Computed values

Q: What does PBEsol+DMFT give for cubic CdHfPd<sub>2</sub> (space group Fm-3m)?
A: The largest persistent d-electron local moment in the paramagnet is 0.013 μ_B, the maximum equal-time d-shell moment is 0.726 μ_B and the effective mass enhancement is 1.008.

Q: What does MACE-MPA-0 (machine-learned potential) give for monoclinic Nb<sub>2</sub>Co<sub>2</sub>SiGe (space group P2<sub>1</sub>/m) ((2+2) SL)?
A: The formation energy is -0.60 eV/atom.

Q: What does PBEsol give for CaLaTeSe (space group P4/mmm) (1 + 1 superlattice)?
A: The DOS near E<sub>F</sub> (about ±0.4 eV) is 0.393 states/eV per atom and the highest Γ-point phonon frequency of the simulation cell is 223.7 cm^-1.

Task: estimate the r2SCAN result for tetragonal HfTiFe<sub>4</sub>Al<sub>2</sub> (space group P4/mmm) ((1+1) SL).
Answer: V/N 12.7 Å3/atom

Q: What does MS-B86bl give for TiRh4Cd2Al (space group P4/mmm)?
A: The DOS near E<sub>F</sub> (about ±0.4 eV) is 0.279 states/eV per atom.

Task: estimate the HSE06 result for orthorhombic OsRuAl<sub>4</sub> (space group Pmc2<sub>1</sub>) ((1+1) SL).
Answer: calculated bandgap 0.00 eV

Task: estimate the HSE06 result for Rb2TeSeS4 (space group P1).
Answer: formation energy -0.53 eV/atom

Task: estimate the MS2 result for TaWCo8Cu2 (space group P-4m2) (1 + 1 superlattice).
Answer: DOS near E<sub>F</sub> (about ±0.4 eV) 1.247 states/eV per atom

Q: What does rVV10 give for tetragonal Mn<sub>4</sub>Al<sub>2</sub>InGa (space group P4/mmm) ((1+1) SL)?
A: The formation energy is -0.04 eV/atom.

Q: What does PET-OMat-S+D3(BJ) (machine-learned potential) give for Rb2Al2AsP (space group P2/m) (1 + 1 superlattice)?
A: The bulk modulus B<sub>0</sub> is 32 GPa.

Q: What does PBEsol give for tetragonal Eu<sub>4</sub>As<sub>2</sub>O (space group I4/mmm)?
A: The formation energy is -1.72 eV/atom.

Task: estimate the PBEsol result for tetragonal CeSeBr (space group P4/nmm).
Answer: magnetic moment per atom 0.32 μB/atom

Q: What does r2SCAN give for tetragonal CdNiSn<sub>2</sub>N<sub>4</sub> (space group I-4) ((1+1) SL)?
A: The DOS near E<sub>F</sub> (about ±0.4 eV) is 0.272 states/eV per atom, the spin polarization around the Fermi energy is -95.16 % and the maximum atom-resolved spin moment is 1.504 μ_B.

Q: What does PET-OMat-S (machine-learned potential) give for PtMn2Ni2 (space group P4/m) (1 + 1 superlattice)?
A: The formation energy is -0.18 eV/atom.

Task: estimate the HSE06 result for rhombohedral Cu<sub>2</sub>ScAlO<sub>4</sub> (space group R-3m) ((2+2) SL).
Answer: calculated bandgap 3.38 eV

Task: estimate the PBEsol result for rhombohedral Au<sub>2</sub>NiRhO<sub>4</sub> (space group R-3m) ((2+2) SL).
Answer: V/N 11.8 Å3/atom